{"compound": "Mo3 Na2 O12 Zr1", "space_group": "C2/c", "method": "r²SCAN shifted to the HSE06 gap", "long-wavelength refractive index": 2.12, "electronic part of the relative permittivity (εel)": 4.51, "real part of the complex refractive index at 589 nm": 2.19, "birefringence in the long-wavelength limit": 0.079, "birefringence at 589 nm": 0.087, "Abbe number Vd": 24}
{"compound": "K3Sc2CrSe6", "space_group": "C2/m", "method": "r²SCAN+rVV10 shifted to the HSE06 gap", "long-wavelength refractive index": 2.51, "electronic part of the relative permittivity (εel)": 6.30, "real part of the complex refractive index at 589 nm": 2.92, "birefringence in the long-wavelength limit": 0.236, "birefringence at 589 nm": 0.541, "photon energy hν at the 1 per micron onset of direct absorption [eV]": 2.17}
{"compound": "Cd1 P1 S4 Tl1", "space_group": "P21/m", "method": "r²SCAN+rVV10 shifted to the HSE06 gap", "long-wavelength refractive index": 2.51, "electronic part of the relative permittivity (εel)": 6.31, "real part of the complex refractive index at 589 nm": 2.68, "birefringence in the long-wavelength limit": 0.115, "birefringence at 589 nm": 0.143, "photon energy hν at the 1 per micron onset of direct absorption [eV]": 2.89}
{"compound": "Cd1 Cl1 Te1 Tl1", "space_group": "P3m1", "method": "r²SCAN shifted to the HSE06 gap + spin-orbit coupling", "long-wavelength refractive index": 2.47, "electronic part of the relative permittivity (εel)": 6.12, "real part of the complex refractive index at 589 nm": 2.83, "birefringence in the long-wavelength limit": 0.240, "birefringence at 589 nm": 0.479, "photon energy hν at the 1 per micron onset of direct absorption [eV]": 2.21}
{"compound": "KCuHfS3", "space_group": "Cmcm", "method": "r²SCAN shifted to the HSE06 gap", "long-wavelength refractive index": 2.54, "electronic part of the relative permittivity (εel)": 6.45, "real part of the complex refractive index at 589 nm": 2.77, "birefringence in the long-wavelength limit": 0.360, "birefringence at 589 nm": 0.511, "photon energy hν at the 1 per micron onset of direct absorption [eV]": 1.71}
{"compound": "Ba1 In2 P2", "space_group": "P21/c", "method": "r²SCAN+rVV10 shifted to the HSE06 gap", "long-wavelength refractive index": 3.26, "electronic part of the relative permittivity (εel)": 10.6, "real part of the complex refractive index at 589 nm": 4.22, "birefringence in the long-wavelength limit": 0.145, "birefringence at 589 nm": 0.473, "photon energy hν at the 1 per micron onset of direct absorption [eV]": 1.95}
{"compound": "K2 Li1 P1", "space_group": "Cmcm", "method": "r²SCAN+rVV10 shifted to the HSE06 gap", "long-wavelength refractive index": 2.33, "electronic part of the relative permittivity (εel)": 5.44, "real part of the complex refractive index at 589 nm": 2.85, "birefringence in the long-wavelength limit": 0.036, "birefringence at 589 nm": 0.010, "photon energy hν at the 1 per micron onset of direct absorption [eV]": 1.94}
{"compound": "MnSn2F6", "space_group": "C2/c", "method": "r²SCAN+U+rVV10 shifted to the HSE06 gap", "long-wavelength refractive index": 1.68, "electronic part of the relative permittivity (εel)": 2.83, "real part of the complex refractive index at 589 nm": 1.72, "birefringence in the long-wavelength limit": 0.017, "birefringence at 589 nm": 0.021, "Abbe number Vd": 28}
{"compound": "C18H14MnN8O4", "space_group": "P-1", "method": "r²SCAN+rVV10 shifted to the HSE06 gap", "long-wavelength refractive index": 1.70, "electronic part of the relative permittivity (εel)": 2.90, "real part of the complex refractive index at 589 nm": 1.75, "birefringence in the long-wavelength limit": 0.373, "birefringence at 589 nm": 0.421, "Abbe number Vd": 22}
{"compound": "Cs4TlCa3Br12", "space_group": "Im-3m", "method": "r²SCAN+rVV10 shifted to the HSE06 gap", "long-wavelength refractive index": 2.03, "electronic part of the relative permittivity (εel)": 4.11, "real part of the complex refractive index at 589 nm": 1.94, "photon energy hν at the 1 per micron onset of direct absorption [eV]": 0.82, "calculated E_onset − Eg [eV]": 0.19, "photon energy hν at the 10 per micron onset of direct absorption [eV]": 0.82}
{"compound": "Mn1 O4 Ti1", "space_group": "P2/c", "method": "r²SCAN+U shifted to the HSE06 gap", "long-wavelength refractive index": 2.60, "electronic part of the relative permittivity (εel)": 6.78, "real part of the complex refractive index at 589 nm": 2.79, "birefringence in the long-wavelength limit": 0.132, "birefringence at 589 nm": 0.169, "Abbe number Vd": 10}
{"compound": "C7H12O10SZn", "space_group": "Cc", "method": "r²SCAN+rVV10 shifted to the HSE06 gap", "long-wavelength refractive index": 1.69, "electronic part of the relative permittivity (εel)": 2.84, "real part of the complex refractive index at 589 nm": 1.72, "birefringence in the long-wavelength limit": 0.227, "birefringence at 589 nm": 0.261, "Abbe number Vd": 24}